{"formula": "Fe4GeTe2", "sg": "R-3m, rhombohedral", "xc": "r²SCAN+rVV10", "remark": "the magnetic order is undecided", "net magnetization [μB per atom]": 0.00}
{"formula": "AgCuO2", "sg": "R-3m, rhombohedral", "xc": "r2SCAN", "net magnetization [μB per atom]": 0.00}
{"formula": "Pt2Cu3Al3", "sg": "Pn-3m, cubic", "xc": "r2SCAN", "net magnetization [μB per atom]": 0.00}
{"formula": "SrAg2SiS4", "sg": "I222, orthorhombic", "xc": "r2SCAN", "net magnetization [μB per atom]": 0.00}
{"formula": "K2PdPo2", "sg": "Immm, orthorhombic", "xc": "r2SCAN", "net magnetization [μB per atom]": 0.00}
{"formula": "Cu4CrBr7", "sg": "F-43m, cubic", "xc": "r²SCAN+U", "net magnetization [μB per atom]": 0.25}
{"formula": "FeGa3O6", "sg": "Cm, monoclinic", "xc": "r2SCAN", "net magnetization [μB per atom]": 0.00}
{"formula": "PbF3", "sg": "R-3, rhombohedral", "xc": "PBE", "net magnetization [μB per atom]": 0.00}
{"formula": "double perovskite Ba2InTaO6", "xc": "r²SCANh", "net magnetization [μB per atom]": 0.00}
{"formula": "VIrSi", "sg": "F-43m", "xc": "r²SCAN+rVV10", "net magnetization [μB per atom]": 0.00}
{"formula": "Sc3Ta2N4", "sg": "P-3m1", "xc": "r2SCAN", "net magnetization [μB per atom]": 0.00}
{"formula": "NH4MoCl4", "sg": "C2, monoclinic", "xc": "r²SCAN+rVV10", "net magnetization [μB per atom]": 0.00}
{"formula": "BeBrF", "sg": "C2/c, monoclinic", "xc": "r²SCAN+rVV10", "net magnetization [μB per atom]": 0.00}
{"formula": "BaAl4S7", "sg": "Cm, monoclinic", "xc": "r²SCANh", "net magnetization [μB per atom]": 0.00}
{"formula": "CrVO2(CO3)", "sg": "P-1", "xc": "r2SCAN", "net magnetization [μB per atom]": 0.62}
{"formula": "Zr6CoAl2", "sg": "P-62m, hexagonal", "xc": "r2SCAN", "remark": "the magnetic order is undecided", "net magnetization [μB per atom]": 0.14}
{"formula": "UMoC", "sg": "R-3m, rhombohedral", "xc": "r2SCAN", "net magnetization [μB per atom]": 0.00}
{"formula": "C5H5NBrCl", "sg": "P2_1/m, monoclinic", "xc": "r²SCAN+rVV10", "net magnetization [μB per atom]": 0.00}
{"formula": "Re2OsAl4Si2", "sg": "P4/mmm, tetragonal", "xc": "r2SCAN", "net magnetization [μB per atom]": 0.00}
{"formula": "CuCrF6", "sg": "P2/c, monoclinic", "xc": "r²SCAN+U", "net magnetization [μB per atom]": 0.00}
{"formula": "YFe4Al8", "sg": "I4/mmm", "xc": "PBE", "net magnetization [μB per atom]": 0.00}
{"formula": "CaB4O7", "sg": "Pnma, orthorhombic", "xc": "r2SCAN", "net magnetization [μB per atom]": 0.00}
{"formula": "CsPbO(CO3)", "sg": "C2, monoclinic", "xc": "r2SCAN", "net magnetization [μB per atom]": 0.00}
{"formula": "alpha-KTe", "xc": "PBE", "net magnetization [μB per atom]": 0.00}